Simulation summary

* AuCu3-type lanthanum tristannide: r²SCAN formation enthalpy -0.57 eV atom⁻¹ [lab value: formation enthalpy = -60.6 kcal/mol (AuCu3 type)]
* LiBr (F-43m): PBE0 theoretical smallest valence-to-conduction band gap at the same k-point 6.747 eV [lab value: LiBr (Fm-3m): band gap = 7.9 eV]